Calculated properties

- bare monoclinic HfO2(-111), F atom (bonded to Cl) of intact adsorbed ClF3, coverage 0.76 per nm²: PBEsol ΔSCF on r2SCAN+rVV10 geometries (remark: not checked against measurements; at best metastable, as a reacted form is lower; less sure, as electrons probably drifted into a level that the hole pulls down) F 1s XPS peak shift on the binding-energy scale (zero at F bonded to Cl in gas-phase ClF3, with its heavy neighbor 1.61 Å away) -5.01 eV
- H-terminated Si(111) (one H per top-layer Si atom), F atom (bonded to Si of the surface; one of 2 alike) of reacted ClF3 (split into ClF (with no bond to the surface) and 2 × F (on Si)), adsorption density 0.87 nm⁻²: PBEsol ΔSCF on r2SCAN+rVV10 geometries (remark: not checked against measurements; other products may be lower) F 1s binding energy shift with respect to the mean F bonded to Cl in the free ClF3 molecule (3 atoms) -3.12 eV
- OH- and NH-covered beta-phase Si3N4(0001) (6.0 and 6.0 per nm², respectively), F atom (bonded to Mo; one of 5 alike) of intact adsorbed MoF6, adsorption density 0.67 nm⁻²: HSE06 ΔSCF on r2SCAN+rVV10 geometries (remark: not checked against measurements; the surface is metastable, as it has a lower form; a bond of the surface opens; less sure, as electrons probably drifted into a level that the hole pulls down) E_B(F 1s) − E_B(F 1s, F bonded to Mo in MoF6 gas) -3.02 eV
- Si0.5Ge0.5(100) passivated with OH on the Si end and H on the Ge end of every dimer, switching sides from one dimer to the next in the row, F atom (bonded to B; one of 3 alike) of intact adsorbed BF3, adsorption density 0.82 nm⁻²: HSE06 ΔSCF on r2SCAN+rVV10 geometries (remark: not checked against measurements; one random arrangement of the alloy) E_B(F 1s) − E_B(F 1s, F bonded to B in BF3 gas) -4.18 eV
- m-zirconium oxide, fluorine–yttrium complex (F_O–Y_Zr), charge 0, on the O site with 3 Zr at 2.05 to 2.16 Å, atom: F with 2 Zr at 2.13 to 2.27 Å, 1 Y at 2.24 Å and 4 O at 2.51 to 2.76 Å, part of the defect: r2SCAN ΔSCF (remark: such values missed their lab check, which had only other elements) F 1s binding energy minus that of fluorine substituting for oxygen in charge state +1 -0.24 eV, initial-state component of the F 1s XPS chemical shift, referenced to fluorine substituting for oxygen in the +1 charge state -0.32 eV, core-hole screening contribution to the F 1s binding-energy shift with respect to substitutional F_O with charge +1 0.08 eV
- Ir(111)-(2×2) with 0.25 ML of O in fcc sites, F atom (in C4F5; bonded to C; F-C 1.37 Å; one of 4 alike) of reacted hexafluorobutadiene (split into F (on Ir) and C4F5 (on Ir and O)), adsorption density 0.98 nm⁻²: r2SCAN ΔSCF on r2SCAN+rVV10 geometries (remark: not checked against measurements; other products may be lower) core-level F 1s binding-energy shift (relative to F bonded to C in gaseous C4F6, a weighted mean over 6 such atoms, after adding the adsorbate-free surface's work function) -3.39 eV, initial-state part of the F 1s shift (relative to F bonded to C in gaseous C4F6, a weighted mean over 6 such atoms, after adding the adsorbate-free surface's work function) -0.73 eV, final-state (screening) part of the F 1s shift (relative to F bonded to C in gaseous C4F6, a weighted mean over 6 such atoms, after adding the adsorbate-free surface's work function) -2.66 eV
- A-lanthanum(III) oxide, fluorine–nitrogen complex (F_O–N_O), charge -2, on the O site with 6 La at 2.73 Å and the O site with 4 La at 2.37 to 2.45 Å, atom: F with 6 La at 2.70 to 2.98 Å, 5 O at 2.96 to 3.10 Å and 1 N at 3.11 Å, part of the defect: r2SCAN ΔSCF (remark: such values missed their lab check, which had only other elements; less sure, as charge may have moved towards the hole) F 1s binding energy minus that of fluorine substituting for oxygen in charge state +1 -0.50 eV, core-hole screening contribution to the F 1s binding-energy shift with respect to substitutional F_O with charge +1 -0.08 eV